Computed values

formula, symmetry, system, functional, remark, result
ScO2, C2/m, "(001) in-plane biaxial strain of +2.4%, no out-of-plane cell relaxation", DFT-PBEsol, -, m_h* (harmonic average over directions) 1.811 m_0; direction-averaged in-plane stress σ_ip (positive for tension) 9.383 GPa
SnCd5S5Se, Cm, constrained to the Cd5ZnS5Se lattice, DFT-PBEsol, doubtful, m_h* (harmonic average over directions) 1.636 m_0